Computed values

RbBiSTe (R3m, No. 160) was studied in PET-OMAD-S (machine-learned potential), where its formation energy equals -0.69 eV/atom.
Within HSE06, YVB4 (P6/mmm) (remark: doubtful: it includes the strain energy of another functional's geometry) is found to have a formation energy of -0.72 eV/atom.
Within r2SCAN, Li2ZnIn2Se4S (Cm, No. 8) is found to have a formation energy of -1.02 eV/atom.
Ni2AgGa (I4/mmm) was studied in MS2 (remark: doubtful: it includes the strain energy of another functional's geometry), where its formation energy equals -0.07 eV/atom.